Computed values

crystal; space group; case; experiment; theory; remark; result
ZrMoPd₆; Pmm2; -; -; LAK; -; density of states within about 0.2 eV of the Fermi level 0.628 states/eV per atom
HfVS₄; P4̄m2; -; -; RPBE; -; "density of states within about 0.2 eV of the Fermi level 0.531 states/eV per atom; spin polarisation near the Fermi level 85.13 %; largest spin moment on one atom 1.362 μB"
CoPt; Pm3̄m; -; CoPt (CuAuI type, P4/mmm): ordered moment = 1.6 μB (for Co, atomically ordered); MS2; -; "density of states within about 0.2 eV of the Fermi level 2.007 states/eV per atom; mean Fermi velocity 1.956 10⁵ m/s; spin polarisation near the Fermi level -90.58 %; largest spin moment on one atom 2.018 μB"
Ba₂CoVO₆; Pmm2; -; -; r2SCAN meta-GGA; -; "density of states within about 0.2 eV of the Fermi level 0.208 states/eV per atom; spin polarisation near the Fermi level -61.96 %; largest spin moment on one atom 2.478 μB"
InAsS₄; -; ultrathin sheet, +2% biaxial strain in its plane; -; DFT (PBEsol); doubtful: the average over energy may be far from the value at the Fermi level itself, and can even change the other way; density of states within about 0.2 eV of the Fermi level 0.425 states/eV per atom
In₂AlAsSb₂; P3m1; -0.8% biaxial strain in the (0001) plane; -; DFT (PBEsol); doubtful; density of states within about 0.2 eV of the Fermi level 0.046 states/eV per atom
NiAg9; P-6m2; -; -; DFT (PBEsol); -; "density of states within about 0.2 eV of the Fermi level 0.428 states/eV per atom; spin polarisation near the Fermi level -13.31 %; largest spin moment on one atom 0.230 μB"
LiVO₂; R3m; -; -; r²SCAN+rVV10; doubtful; "density of states within about 0.2 eV of the Fermi level 0.528 states/eV per atom; mean Fermi velocity 2.777 10⁵ m/s"
body-centered cubic sodium; -; -; -; MS2; -; "density of states within about 0.2 eV of the Fermi level 0.475 states/eV per atom; mean Fermi velocity 10.47 10⁵ m/s"
Cu3Au-type PaIr₃; -; +2.4% biaxial strain in the (001) plane; -; WC; -; "density of states within about 0.2 eV of the Fermi level 0.513 states/eV per atom; mean Fermi velocity 5.868 10⁵ m/s"
Nb₂Se₅; I4/mmm; -; -; AM05; -; density of states within about 0.2 eV of the Fermi level 0.525 states/eV per atom
CSi7; R3; -; -; r2SCAN meta-GGA; doubtful; density of states within about 0.2 eV of the Fermi level 0.085 states/eV per atom
YCo₃B₂; P6/mmm; +1% biaxial strain in the (0001) plane; -; revPBE; -; density of states within about 0.2 eV of the Fermi level 0.555 states/eV per atom
HfZrSn₂Te₈; -; ultrathin sheet, +1.5% biaxial strain in its plane; -; DFT-LDA; -; density of states within about 0.2 eV of the Fermi level 0.351 states/eV per atom
WTiS₂Te₂; P6̄m2; -; -; DFT-LDA; -; "density of states within about 0.2 eV of the Fermi level 0.630 states/eV per atom; largest spin moment on one atom 0.000 μB"
1T-titanium diselenide; -; +2% biaxial strain in the (0001) plane, other dimensions held; -; r²SCAN+D3(BJ); -; "density of states within about 0.2 eV of the Fermi level 0.199 states/eV per atom; mean Fermi velocity 2.607 10⁵ m/s; energy relative to the unstrained cell 7.272 meV/atom; mean in-plane stress, positive in tension 2.723 GPa"
rock-salt hafnium nitride; Fm3̄m; -1% uniaxial strain along [001]; -; DFT (PBE); -; "density of states within about 0.2 eV of the Fermi level 0.306 states/eV per atom; mean Fermi velocity 10.76 10⁵ m/s; energy relative to the unstrained cell 2.213 meV/atom; uniaxial stress, positive in tension -5.870 GPa"
Nb₃N₂; R3̄m; -; -; DFT (PBEsol); -; density of states within about 0.2 eV of the Fermi level 0.447 states/eV per atom
silicon carbide; I4̄m2; -1% biaxial strain in the (001) plane; -; GFN1-xTB (tight binding); -; "density of states within about 0.2 eV of the Fermi level 0.312 states/eV per atom; energy relative to the unstrained cell 0.730 meV/atom; mean in-plane stress, positive in tension -1.296 GPa"
Nb₂VN₃; Cm; +1% uniaxial strain along [001]; -; DFT (PBE); -; "density of states within about 0.2 eV of the Fermi level 0.154 states/eV per atom; energy relative to the unstrained cell 1.460 meV/atom; uniaxial stress, positive in tension 4.696 GPa"
ScSbSe₂Te; R3m; -0.8% biaxial strain in the (0001) plane; -; PBE+D3(BJ); doubtful; density of states within about 0.2 eV of the Fermi level 0.123 states/eV per atom
B2 cobalt aluminide; Pm3̄m; -; -; LDA (VWN); -; "density of states within about 0.2 eV of the Fermi level 0.433 states/eV per atom; mean Fermi velocity 3.237 10⁵ m/s"
TaNbAl6; Cmmm; -; -; LAK; -; density of states within about 0.2 eV of the Fermi level 0.116 states/eV per atom
Mo2V2Se3Te5; -; sheet; -; DFT-LDA; -; density of states within about 0.2 eV of the Fermi level 0.506 states/eV per atom